DFT results

According to RPBE, a Si dangling bond (backed by two C and one N) near the interface of nitrided SiO2 on 4H-SiC(11-20) (0.6 Å into the 4H-SiC from interface 2, total charge 0, reaction: Si• + H2 → Si-H + H) (remark: one path at one site in one model; the same calculation in HSE06 missed its lab check) has an EIS − E(DB⁰) − E(H2, gas) of 0.72 eV and a ΔE of reaction, isolated reactants to isolated products of 0.87 eV.
According to RPBE, a near-interface dangling-bond defect on a Si atom bonded to three O atoms, in SiO2 on (001) silicon (model 2) (2.6 Å into the amorphous SiO2 from interface 1, total charge 0, reaction: Si• + H2 → Si-H + H) (remark: one path at one site in one model; the reactants have a lower arrangement; the same calculation in HSE06 missed its lab check) has an EIS − E(DB⁰) − E(H2, gas) of 0.62 eV.